Computed values

Within DFT-r2SCAN, TaMo3Ga2C2(10-11) surface in P3m1 is found to have a surface energy γ of 2.05 J m-2.